Q: What does SG4 give for MoTiSi3C5 (space group P3m1)?
A: The electronic density of states near the Fermi level (within about 0.4 eV) is 0.339 states/eV per atom.

Q: What does r²SCAN+D3(BJ) give for VTiHf3N5 (space group R3m)?
A: The electronic density of states near the Fermi level (within about 0.4 eV) is 0.461 states/eV per atom.

Task: estimate the HSE06 result for V substituting for Pt in PtMn (space group P4/mmm) (1 in 16).
Answer: electronic density of states near the Fermi level (within about 0.4 eV) 0.294 states/eV per atom, DOS spin polarization near EF 5.08 %, net μ_spin per cell 3.23 μ_B and maximum local spin moment 4.255 μ_B

Task: estimate the r2SCAN result for a Fe substitutional on vanadium (Fe_V) in D022 Pd3V (sublattice concentration 1/8).
Answer: electronic density of states near the Fermi level (within about 0.4 eV) 0.870 states/eV per atom, DOS spin polarization near EF 30.92 % and maximum local spin moment 3.567 μ_B

Task: estimate the HSE06+D3(BJ) result for a neutral missing S atom (V_S) (site 2 of 3) in WNbS3Te (space group Pm) (periodic cell with 36 atoms).
Answer: electronic density of states near the Fermi level (within about 0.4 eV) 0.273 states/eV per atom

Q: What does r2SCAN give for Al5Cu (space group P-6m2)?
A: The electronic density of states near the Fermi level (within about 0.4 eV) is 0.383 states/eV per atom.

Q: What does HSE06 give for a neutral Zr-on-Hf antisite defect (Zr_Hf) in NbZr5Hf2N8 (space group P2/m) (periodic cell with 32 atoms)?
A: The electronic density of states near the Fermi level (within about 0.4 eV) is 0.265 states/eV per atom.

Q: What does r²SCAN+SOC give for Sn substituting for Al in CoAl2 (space group P4/mmm) (1 in 16)?
A: The electronic density of states near the Fermi level (within about 0.4 eV) is 0.429 states/eV per atom.

Q: What does r²SCAN+D3(BJ)-ATM+SOC give for a Bi substitutional on Sn (Bi_Sn) in SnZr2 (space group P4/nmm) (sublattice concentration 1/8)?
A: The electronic density of states near the Fermi level (within about 0.4 eV) is 0.751 states/eV per atom.

Q: What does LDA give for Pb substituting for Si in Mg2LaSi2 (space group P4/mmm) (1 in 16)?
A: The electronic density of states near the Fermi level (within about 0.4 eV) is 0.308 states/eV per atom.

Task: estimate the HSE06 result for a neutral native Al interstitial (Al_i) in Al7ZnBa2 (space group P-4m2) (periodic cell with 40 atoms).
Answer: electronic density of states near the Fermi level (within about 0.4 eV) 0.238 states/eV per atom

Task: estimate the r²SCAN+SOC result for Ta substituting for Ti (next to 6 Ga, 2 Ti and 4 Zn) in Ti5Zn2Ga5 (space group C2/m) (6.67% Ta).
Answer: electronic density of states near the Fermi level (within about 0.4 eV) 0.534 states/eV per atom

Q: What does HSE12s give for Sn3SrBa4O12 (space group Im-3m)?
A: The electronic density of states near the Fermi level (within about 0.4 eV) is 0.728 states/eV per atom.

Task: estimate the optB88-vdW result for RhAgCu5Ta (space group P4/mmm) (remark: doubtful: the cells may differ in a second way, such as a distortion that only some of them made, so their differences needn't come from the stated change).
Answer: electronic density of states near the Fermi level (within about 0.4 eV) 0.680 states/eV per atom

Q: What does r2SCAN give for a neutral missing Pd atom (V_Pd) (site 3 of 3) in Pd4CaSr2Sb3 (space group P-4m2) (periodic cell with 30 atoms)?
A: The electronic density of states near the Fermi level (within about 0.4 eV) is 0.440 states/eV per atom.

Q: What does MS0 give for a neutral B interstitial in Hf2V3Co (space group R-3m) (24-atom cell)?
A: The electronic density of states near the Fermi level (within about 0.4 eV) is 0.931 states/eV per atom.

Task: estimate the r2SCAN result for a Sn substitutional on Sb (Sn_Sb) in CoRhMg2Sb2 (space group C2/c) (sublattice concentration 1/8).
Answer: electronic density of states near the Fermi level (within about 0.4 eV) 0.462 states/eV per atom, DOS spin polarization near EF 2.55 %, net μ_spin per cell 4.57 μ_B and maximum local spin moment 1.252 μ_B

Q: What does r²SCAN+rVV10 give for O substituting for N (next to 1 Cr, 1 Ti and 4 W) in TiWCr2N2 (space group P4mm) (1 in 8)?
A: The electronic density of states near the Fermi level (within about 0.4 eV) is 0.394 states/eV per atom.

Task: estimate the HSE06 result for a Ti substitutional on vanadium (Ti_V) (site 1 of 2) in V2NbTa3C6 (space group P4mm) (sublattice concentration 1/8).
Answer: electronic density of states near the Fermi level (within about 0.4 eV) 0.292 states/eV per atom

Task: estimate the HSEsol result for AuPd3Ca2 (space group R-3m).
Answer: electronic density of states near the Fermi level (within about 0.4 eV) 0.313 states/eV per atom

Q: What does r2SCAN give for a neutral Rh-on-Ru antisite defect (Rh_Ru) in RhRuTe4 (space group P21/c) (periodic cell with 24 atoms)?
A: The electronic density of states near the Fermi level (within about 0.4 eV) is 0.552 states/eV per atom.

Task: estimate the r²SCAN+SOC result for an Au substitutional on Rh (Au_Rh) (next to 12 Nb and 2 Rh) in Rh3Nb13 (space group Amm2) (sublattice concentration 1/6).
Answer: electronic density of states near the Fermi level (within about 0.4 eV) 0.814 states/eV per atom

Task: estimate the TM result for AuPdLa2Mg4 (space group Amm2).
Answer: electronic density of states near the Fermi level (within about 0.4 eV) 0.613 states/eV per atom

Q: What does GAM give for neutral H at an interstitial site (H_i) in InBi (indium bismuthide) (space group I4/m) (periodic cell with 24 atoms)?
A: The electronic density of states near the Fermi level (within about 0.4 eV) is 0.499 states/eV per atom.